[LAK on r2SCAN geometries] low-density amorphous InGaZnO4 (4.75 g/cm³), O atom (bonded to 2 Ga and 1 Zn; 3.11 Å from the defect) at interstitial H (charge +1; as a hydroxyl; nearest metals Ga at 2.4 Å, In at 2.6 Å, Zn at 2.8 Å, Ga at 3.2 Å and Zn at 3.3 Å) (remark: such values missed their lab check; a learned potential made the glass): C_Q(¹⁷O) = 3.71 MHz
[rev-vdW-DF2] PO(ads) on NiAl(110) with Al/Ni termination (remark: this method missed its lab check): E_f [H2O(g)/PH3(g)/H2(g) reference] = -1.01 eV
[r²SCAN] Mn at the Σ17 (410)[001] symmetric tilt grain boundary in fcc Cu, substituted for Cu, areal solute concentration 3.79 atoms/nm²: nearest-neighbor Mn-Cu distance (shortest) = 2.63 Å, Bader-analysis charge state of the manganese solute (negative = electrons gained) = 0.82 e, solute-induced expansion normal to the boundary (relative to the clean boundary) = 0.06 Å, manganese solute magnetic moment = 4.18 Bohr magnetons
[PBEsol ΔSCF on r2SCAN+rVV10 geometries] hydroxylated α-cristobalite SiO2(101) (single silanols, 4.9 OH/nm²), Hf atom (in Cl3H2HfO3Si; bonded to O and 3 Cl, and to O of the surface) of the adsorbed product of the step Si-O-H* + HfCl4 → Si-O-HfCl3* + HCl (earlier: SiCl4 binds at O-H and loses Cl as HCl, then H2O replaces the grafted group's Cl with OH, releasing HCl (three times)), areal coverage of 0.61 per square nanometer (remark: not checked against measurements; the product may have lower forms; less sure for a transition metal in a compound): Hf 4f7/2 chemical shift referenced to the hafnium atom bonded to 4 Cl in the free HfCl4 molecule = -1.26 eV
[r²SCAN] (32-53) twin in hcp Zr (remark: not checked against measurements; r2SCAN puts another bulk phase lower; a lower structure may exist; may depend on the cell's size): work of separation from the relaxed surface energies of the pristine crystal = 3.04 J m⁻²
[r2SCAN + Boltzmann transport] epsilon-SnCu3 in No. 59, cell chosen so that a < b (remark: this method missed its lab check): phonon-limited electrical resistivity along a at 373 K = 6.89 uOhm cm, electrical resistivity due to phonon scattering at 373 K, current along b = 7.86 uOhm cm, ρph along the c axis at 373 K = 8.78 uOhm cm, ρph,avg at 373 K (average over directions) = 7.77 uOhm cm
[transition-state theory on r2SCAN+rVV10] non-crystalline HfO2 with 6.7 surface OH groups per square nanometer, reaction O-H* + HfI4 → O-HfI3* + HI at a full inhibitor layer of ethanol (bound by EtOH + OH* → C2H5O* + H2O; 5.9 per nm²), less one molecule per cell,, cell footprint 1.19 nm², gas pressure set to 10 Pa (remark: not checked against measurements; a lower path may exist; an unconfirmed saddle; one patch of a glass that a learned potential made; with estimated vibrations): log10 of the net rate per site in s⁻¹ at 150 °C, for this reaction in the absence of competing ones = -9.7, log10 of the net rate per site in s⁻¹ at 250 °C, for this reaction in the absence of competing ones = -8.2, log10 of the net rate per site in s⁻¹ at 350 °C, for this reaction in the absence of competing ones = -7.2
[PBEsol + transition-state theory with r2SCAN vibrations] Si-site vacancy at the Nb/Si-terminated (11-20) facet of NbSi2 (C40), most stable bulk-truncated termination (remark: the same calculation in r2SCAN missed its lab check on pure metals' adatoms; its lowest form is Si vacancy plus Si on Nb's site plus Nb on Si's site; this ideal face wouldn't be stable in equilibrium): log10 D_defect (cm²/s) at 300 °C, ∥ [001] = -17.8, lg(δD) for surface mass transport parallel to [001], δD in cm³/s, T = 100 °C, stoichiometric crystal = -52.4, lg(δD) for surface mass transport parallel to [001], δD in cm³/s, T = 300 °C, stoichiometric crystal = -36.9, lg(δD) for surface mass transport parallel to [001], δD in cm³/s, T = 400 °C, stoichiometric crystal = -32.6
[ωB97M-V//r2SCAN+rVV10] adsorption system of C2H6 on hydroxylated ZrO2(-111) (monoclinic phase), 4.5 bridging OH nm^-2, intact molecule, surface coverage 0.75 nm^-2 (remark: not checked against measurements): adsorption energy E_ads (negative = exothermic) = -0.41 eV
[rev-vdW-DF2] cyclohexa-1,3-diene on the Ru(0001) surface, 1.59 nm² cell, chd: 1,3-cyclohexadiene: work function of the adsorbate-covered surface at 0.6 per nm² = 4.56 eV, mean Bader charge per adsorbate at 0.6 per nm² = -0.28 e, work function of the adsorbate-covered surface at 1.3 per nm² = 4.05 eV, mean Bader charge per adsorbate at 1.3 per nm² = -0.35 e, work function of the adsorbate-covered surface at 1.9 per nm² = 3.68 eV, mean Bader charge per adsorbate at 1.9 per nm² = -0.41 e
[r²SCAN] amorphous indium gallium oxide with an atomic In:Ga ratio of 3:1, 54 In atoms, pristine, quenched model 3 (remark: such values missed their lab check, which had only other elements; a learned potential made the glass): overall mean magnitude of the ¹¹⁵In NMR quadrupolar coupling C_Q = 215 MHz, site-averaged magnitude of the ¹¹⁵In NMR quadrupolar coupling C_Q (20 sites with 5 O in the first coordination shell) = 224 MHz, site-averaged magnitude of the ¹¹⁵In NMR quadrupolar coupling C_Q (33 sites with 6 O in the first coordination shell) = 212 MHz
[rev-vdW-DF2] the reaction SiCl3CH3* → SiCl2CH3* + Cl* on Si-terminated IrSi(011) (axes b < a < c) (remark: not checked against measurements): reaction energy for separately adsorbed reactants and products = -1.59 eV
[HSE06] Zr on W's site beside O on Se's site in free-standing monolayer 2H-WSe2 (remark: such values missed their lab check): (0/-) level relative to the valence band maximum = 0.69 eV, (0/-) level's depth below the conduction band minimum = 1.39 eV, defect level ε(0/-1) with respect to the vacuum level = -4.79 eV, (-/2-) level relative to the valence band maximum = 1.67 eV, (-/2-) level's depth below the conduction band minimum = 0.41 eV, defect level ε(-1/-2) with respect to the vacuum level = -3.81 eV
[r2SCAN+rVV10] rock salt Zn0.67Mg0.33O with Y on 8.33% of the cation sites and compensating vacancies on 4.17% of the cation sites, stress-free, one quasi-random Zn26Mg16Y4O48 cell (remark: this method missed its lab check): E − Ewz = -40.3 meV per formula unit
[PBE0-D3(BJ)//ωB97X-D3(BJ)] gas-phase insertion reaction of SiCl2 with SiCl(CH3)3 giving CH3SiCl(CH3)SiCl2CH3: ΔH of reaction at 298 K = -162.6 kJ mol⁻¹
[HISS] 4H-carborundum, F_C center, C k-site, spin moment 1 μB at q = 0, 0 μB at q = -1, not the ground-state structure at q = -1 but a metastable one (remark: such barriers missed their lab check, and real ones can be far lower): classical barrier to electron trapping by the defect in charge state 0, from configuration-coordinate curves = 0.07 eV, Marcus barrier height for electron trapping at the defect with charge 0 = 0.07 eV
[transition-state theory on ωB97M-V//r2SCAN+rVV10] amorphous Si3N4 with 4.3 NH2 and 4.3 NH per 100 Å² of surface, reaction N-H* + Ru(tmm)(CO)3 → N-Ru(CO)3(tmm·H)* (Ru(tmm)(CO)3 = tricarbonyl(trimethylenemethane)ruthenium) at a full inhibitor layer of butylamine (bound by BuNH2 → C4H11N*; 1.7 per nm²), cell footprint 1.16 nm², gas pressure set to 10 Pa (remark: not checked against measurements; a higher saddle may lie on the way; an unconfirmed saddle; its edge-sharing tetrahedra may be unusually reactive; one patch of a glass that a learned potential made; other bonds change too; the product can fall back, so it assumes a further step that takes 1 s; the slab has a lower form; with estimated vibrations): log10 of the net rate per site in s⁻¹ at 150 °C, for this reaction in the absence of competing ones = -10.2, log10 of the net rate per site in s⁻¹ at 250 °C, for this reaction in the absence of competing ones = -8.6, log10 of the net rate per site in s⁻¹ at 350 °C, for this reaction in the absence of competing ones = -7.7
[B3LYP-D4/C-PCM with 12 explicit outer waters] [Al(C4H4O4)(H2O)5]+ in water, octahedral, singlet, ligand bound by 1 carboxyl O; ligand, in any protonation state: succinate: average Al–O bond distance for coordinated carboxy groups = 1.881 Å, average aluminum–water bond length = 1.910 Å, hydrogen-bond number NHB (donor: solute, acceptor: outer waters) = 7, number of hydrogen bonds donated to the solute by outer-shell water molecules = 4
[RPBE-D3//r2SCAN+rVV10] 1,3-dimethylimidazol-2-ylidene adsorbed on Si(100)-(2×1), with one H on each dimer atom, intact molecule, surface coverage 0.85 nm^-2 (remark: not checked against measurements): adsorption energy E_ads (negative = exothermic) = -0.35 eV
[ωB97X-D3(BJ)] gaseous RuBr(CO)3, name: bromotricarbonylruthenium: maximum C-Ru-C angle = 174 deg
[r²SCAN] monoclinic gallium sesquioxide, As_O center, O site in a shell of 3 Ga, mean radius 1.87 Å, charge states +1 and 0 with net moments of 0 μB and 1 μB respectively, the 0 state being metastable (remark: one charge is never the lowest (negative U); the host also self-traps holes; from an extrapolated curve; such barriers missed their lab check, and real ones can be far lower): Marcus barrier for hole capture in charge state 0 = 0.23 eV
[HSE06 on r2SCAN geometries] Ge:Al (Fd-3m, [Al] = 8.1×10²⁰ cm⁻³, 1.85% of Ge sites), neutral dopants in a periodic supercell, undoped r2SCAN lattice parameters, without SOC, CBM taken at L (remark: not checked against measurements): distance of the Fermi level below the top of the valence band when as many holes are added to the undoped host's rigid bands = 0.358 eV, electronic density of states at EF from the undoped band structure, held rigid with the same number of valence band holes = 3.7e+21 per eV per cm³
[RPBE + Boltzmann transport] ScNiAl2 in No. 63 (remark: the same calculation in r2SCAN missed its lab check): phonon-limited electrical resistivity along a at 373 K = 17.3 uOhm cm, electrical resistivity due to phonon scattering at 373 K, current along b = 31.0 uOhm cm, ρph along the c axis at 373 K = 36.5 uOhm cm, ρph,avg at 373 K (average over directions) = 25.6 uOhm cm
[RPBE//rev-vdW-DF2] the reaction BH2OC(CH3)(CHC(CH3)(O))* → acac* + BH2* on Rh(211), acac: acetylacetonate (remark: not checked against measurements): reaction energy for separately adsorbed reactants and products = -0.41 eV